Calculated properties

* amorphous mixed oxide of indium, gallium and zinc in the atomic proportions 2:3:1, O atom (neighbours Ga at 1.98 Å (which has 5 O), Zn at 2.04 Å (4 O), In at 2.09 Å (5 O), In at 2.21 Å (6 O)), defect-free, quenched sample 8, 1 eV broadening, energy scale calibrated to ZnO's measured peak: r2SCAN with a full core hole (remark: not checked against measurements; a learned potential made the glass) X-ray absorption cross-section σ at O K-edge peak 1 of 3 0.81 Mb, absolute height of the 2nd of 3 peaks in the oxygen K-edge absorption spectrum 1.15 Mb, oxygen K-edge X-ray absorption cross section at peak 3 of 3 0.34 Mb
* amorphous Si2N2O surface with 1.7 NH2/nm², 3.4 OH/nm² and 3.4 NH/nm², etch step (*O)Si(OH)3 + H2O(g) + H2O(g) → *OH + H2O(g) + Si(OH)4(g) (H2O breaking the last Si-O back bond, with a second H2O as the proton's relay; once the site has reacted with 2 H2O), at the Si that starts bonded to O at 1.62, O at 1.63, O at 1.63 and O at 1.68 Å, whose 1.68 Å bond breaks, 1.18 nm² cell: HSE06-D3(BJ)//r2SCAN+rVV10 (remark: not checked against measurements; its edge-sharing tetrahedra may be unusually reactive; one patch of a glass that a learned potential made; one site of one small amorphous model; the surface is metastable, as it has a lower form) E_rxn (non-interacting products minus non-interacting reactants) -0.91 eV, reaction energy ΔEr (free reactants to adsorbed products, desorption excluded) -2.20 eV, desorption energy E_des of both gas-phase products 1.29 eV
* non-crystalline InGaZnO4 carrying 6.9 OH per nm² of surface, surface Ga atom (bonded to 4 O, and to N of the adsorbate; 0.8 Å below the adsorbate-free surface's top heavy atom) beside intact adsorbed Hf(NEtMe)4, coverage 0.43 per nm²: r2SCAN+rVV10 (remark: one small patch, and a learned potential made the glass; the surface is metastable, as it has a lower form; at best metastable, as a reacted form is lower) shortest Ga-O bond distance 1.87 angstrom, longest Ga-O bond distance 1.98 angstrom, bond length between surface Ga and adsorbate N 2.00 angstrom
* I adsorbed on clean Si(100)-p(2×2) with tilted dimers, 6.8 atoms/nm², reaction HI(g) → I(surface) + 1/2 H2(g), 1.18 nm² cell: rev-vdW-DF2//r2SCAN+rVV10 (remark: r2SCAN+rVV10 missed its lab check on metals) avg. reaction energy, zero to current coverage -1.74 eV
* the reaction RhCl(CO)2* → RhCl(CO)* + CO* on Rh(211) precovered with 5.6 Cl per nm², 1.07 nm² cell: r2SCAN+rVV10//rev-vdW-DF2 (remark: the same calculation in rev-vdW-DF2 missed its lab check on clean surfaces' barriers; the layer rearranges into a higher form than its reference, and a lower one may exist; any barrier to entering the layer is left out; the slab's lower magnetic state isn't used) Ea,app (from the gas-phase reactant) -3.33 eV
* wurtzite ZnO, S(O)-Ag(Zn) complex, charge 0, spin 1/2, about C3v symmetry, nucleus: S with 3 Zn at 2.27 Å and 1 Ag at 2.32 Å, part of the defect, 2.32 Å from the atom with the most spin: r2SCAN on HSE06 geometries (remark: the isotropic part lacks core polarization) isotropic ³³S hyperfine constant 55.7 MHz, anisotropic ³³S hyperfine parameter b (A∥ = a + 2b) 29.8 MHz
* Ti(CH3)Cl3(ads) → Ti(CH3)Cl2(ads) + Cl(ads) on Al3Ti(110) (Al termination, H precoverage 17.1 nm⁻²), 1.4 nm² cell: RPBE//rev-vdW-DF2 (remark: the search may have missed a lower arrangement of the layer; any barrier to entering the layer is left out) Ea,app (from the gas-phase reactant) 0.16 eV
* amorphous In-Ga-Zn oxide (In:Ga:Zn = 5:1:6), O atom (neighbours Ga at 1.86 Å (which has 4 O), Zn at 2.03 Å (3 O), In at 2.15 Å (6 O), Zn at 2.45 Å (5 O); 3.5 Å from the defect) at an O vacancy with one H 3.7 Å away (charge -1; as H on metal; the missing O was bonded to 2 In and 2 Zn; the metals nearest to the vacant site are Zn at 1.8 Å, In at 2.0 Å, Zn at 2.3 Å, In at 2.7 Å and In at 3.4 Å): r2SCAN ΔSCF (remark: not checked against measurements; a learned potential made the glass; it may ionize in a larger cell; metals trap two of the electrons, and in HSE06 such forms are almost never as stable as charge +1; without the cell's charged background, about 0.2 eV higher per unit of positive charge) ΔEB(O 1s) with respect to the pristine-film O average -0.44 eV
* wurtzite AlN (P63mc), Zn on Al's site next to interstitial H, net spin 1 μB at charge +1 and 0 μB at charge 0: HSE06 hybrid DFT (remark: such barriers missed their lab check, and real ones can be far lower) classical hole capture barrier at charge 0 from the configuration coordinate diagram 0.09 eV
* iron substituting for gallium near the interface of amorphous Al2O3 on amorphous InGa3Zn2O8, 0.4 Å into the amorphous InGa3Zn2O8 from interface 1, at a site bonded to 4 O, Fermi level at the VBM of amorphous InGa3Zn2O8, against bcc Fe and α-Ga: r2SCAN meta-GGA (remark: one site in one model; not checked against measurements) defect formation energy E_f for q = 0 1.19 eV, defect formation energy E_f for q = -1 3.73 eV
* gas-phase dissociative ionization e⁻ + Te(NMe2)2 → Te(NMe2) + NMe2⁺ (rearranged) + 2 e⁻: B2GP-PLYP-D3(BJ)//ωB97X-D3(BJ) (remark: not checked against measurements) minimum energy thermochemically required for the reaction at 0 K 7.48 eV
* gaseous SiF(NMe2)3, name: tris(dimethylamino)fluorosilane: G0W0@ωB97X-D3(BJ)//ωB97X-D3(BJ) vertical ionization energy from occupied level 13 (counted from the HOMO, degenerate levels as one) 17.7 eV
* clean Ru(0001), surface Ru atom (bonded to 9 Ru, and to O of the adsorbate; 0.1 Å above the adsorbate-free surface's top heavy atom; one of 3 alike) beside intact adsorbed Hf(OtBu)4, coverage 0.63 per nm²: r2SCAN+rVV10 Ru-Ru bond length (min) 2.62 angstrom, Ru-Ru bond length (max) 2.76 angstrom, bond length between surface Ru and adsorbate O 2.20 angstrom
* the reaction HCOO* → CO2* + H* on Pt(111): RPBE//rev-vdW-DF2 forward barrier Ea,fwd, referenced to the adsorbed reactant 1.09 eV
* reaction Ni(CH3C(O)CHC(CH2)O)(acac)* → Ni(acac)* + CH3C(O)CHC(CH2)O* on Ni/Si-terminated NiSi(010) (axes b < a < c), acac: acetylacetonate: r2SCAN+rVV10//rev-vdW-DF2 (remark: the same calculation in rev-vdW-DF2 missed its lab check; the surface itself rearranges; a lower path, on which other bonds change too, may exist) forward barrier Ea,fwd, referenced to the adsorbed reactant 0.28 eV
* a-Si:H (10% H, H12Si108 cell), reaction Si-H + HCl → Si-Cl + H2 of one molecule with one Si-H bond, at one 1.49 Å bond picked for a low transition state, with the attacked Si bonded to H at 1.49, Si at 2.40, Si at 2.44 and Si at 2.47 Å, and the leaving H to 1 Si: r2SCAN+rVV10 (remark: this method missed its lab check on reaction energies; a learned potential made the glass; some cells of the glass have a lower form) Gibbs energy of reaction ΔrG (25 °C, by-product as a free gas, all partial pressures 1 bar) -0.59 eV, Gibbs energy of reaction ΔrG (400 °C, by-product as a free gas, all partial pressures 1 bar) -0.51 eV, Gibbs energy of reaction ΔrG (900 °C, by-product as a free gas, all partial pressures 1 bar) -0.43 eV